Computed values

## La2CoZrO6 in P4/mmm
DFT-PBEsol results
density: 6.937 g/cm^3
average nearest-neighbor distance: 2.083 angstrom
a-axis length: 3.997 angstrom
c lattice constant: 7.853 angstrom
⟨d_NN⟩ (Zr site, 6-fold coordination): 2.017 angstrom

## rhombohedral SrZrSb2 in R-3m, rhombohedral
DFT-PBEsol results
density: 6.049 g/cm^3
average nearest-neighbor distance: 3.004 angstrom
a-axis length: 4.212 angstrom
c lattice constant: 22.63 angstrom
⟨d_NN⟩ (Sb site, 6-fold coordination): 3.085 angstrom

## hexagonal TiWN2 in P-6m2, hexagonal
DFT-PBEsol results
density: 11.07 g/cm^3
average nearest-neighbor distance: 2.139 angstrom
a-axis length: 2.843 angstrom
c lattice constant: 5.565 angstrom
⟨d_NN⟩ (W site, 6-fold coordination): 2.127 angstrom

## monoclinic La3Se4Br in C2/m, monoclinic
DFT-PBEsol results
density: 5.518 g/cm^3
average nearest-neighbor distance: 2.885 angstrom
a-axis length: 18.71 angstrom
b lattice parameter: 4.217 angstrom
c lattice constant: 14.36 angstrom
β (conventional cell): 120.3 deg

## Li2CdGeO4 in C2/m
DFT-PBEsol results
density: 5.327 g/cm^3
average nearest-neighbor distance: 1.979 angstrom
a-axis length: 9.856 angstrom
b lattice parameter: 2.940 angstrom
c lattice constant: 5.693 angstrom
β (conventional cell): 96.35 deg

## trigonal Hg8S4Te3Se in P3m1, trigonal
DFT-PBE results
density: 7.318 g/cm^3
average nearest-neighbor distance: 2.656 angstrom
a-axis length: 8.883 angstrom
c lattice constant: 7.288 angstrom
⟨d_NN⟩ (Hg site, 4-fold coordination): 2.728 angstrom

## trigonal GaAl2As2Sb in P3m1, trigonal
DFT (LDA) results
density: 4.480 g/cm^3
average nearest-neighbor distance: 2.472 angstrom
a-axis length: 4.097 angstrom
c lattice constant: 10.08 angstrom
⟨d_NN⟩ (As site, 4-fold coordination): 2.474 angstrom

## tetragonal YPb2NbO6 in P4/mmm, tetragonal
DFT (r2SCAN) results
density: 7.808 g/cm^3
average nearest-neighbor distance: 2.191 angstrom
a-axis length: 4.202 angstrom
c lattice constant: 8.337 angstrom
⟨d_NN⟩ (Y site, 6-fold coordination): 2.151 angstrom